Simulation summary

AlI adsorbed on the Al-terminated Al3Ta(110) surface was studied in optB88-vdW//rev-vdW-DF2 (remark: the same calculation in rev-vdW-DF2 missed its lab check on binding energies; the surface itself rearranges; some starts fell apart, so it may be short-lived), where its adsorption free energy in the harmonic approximation at 200 °C and 10 Pa equals -0.38 eV, its adsorption free energy in the harmonic approximation at 300 °C and 10 Pa equals -0.13 eV and its adsorption free energy in the harmonic approximation at 400 °C and 10 Pa equals 0.12 eV.